SrPd₂As₂ (space group P4/nmm), (100) facet, t_film = 9.0 Å by PET-OMAD-S (machine-learned potential) => specific surface energy 0.75 J/m2
BaSrCuO₃ (space group C2/m), (100) facet, t_film = 13.0 Å by DFT (PBE) => specific surface energy 0.42 J/m2
tetragonal lanthanum carbide, (001) facet, t_film = 16.3 Å by PET-OMAD-S (machine-learned potential) => specific surface energy 0.76 J/m2
TaNSe (space group P2₁/c), (010) facet, t_film = 5.7 Å by DFT (PBEsol) => specific surface energy 0.96 J/m2
ordered Ge₀.₅Si₀.₅O₂ (space group Cmmm), (100) facet, t_film = 12.1 Å by DFT (r2SCAN) => specific surface energy 1.35 J/m2
B₂AsSb (space group R3m), (112̄0) facet, t_film = 7.0 Å by DFT-LDA => specific surface energy 1.52 J/m2
VW₃Ge₂Si₆ (space group C2/m), (100) facet, t_film = 3.9 Å by PET-OMAD-S (machine-learned potential) => specific surface energy 2.06 J/m2
ordered Ga₀.₅Al₀.₅N (space group R3m), (112̄0) facet, t_film = 6.3 Å by DFT (r2SCAN) => specific surface energy 2.24 J/m2
SnSiO4 (space group Cmmm), (010) surface, 6.4 Å film by DFT (PBEsol) => specific surface energy 1.07 J/m2
layered LiCoO2 (space group R-3m), (11-20) surface, 8.5 Å film by DFT-LDA (remark: doubtful: it includes the strain energy of another functional's geometry) => specific surface energy 2.48 J/m2
TiAu₄ (space group I4/m), (110) facet, t_film = 4.6 Å by EAM (force field) => specific surface energy 1.15 J/m2
ordered W₀.₅Mo₀.₅N (space group Imm2), (100) facet, t_film = 5.7 Å by DFT (PBE) (remark: doubtful: it includes the strain energy of another functional's geometry) => specific surface energy 1.84 J/m2